According to HSE06 hybrid DFT, a freestanding sheet of hafnium titanium selenide (Hf3TiSe8) has an E_vac − E_VBM of 6.00 eV.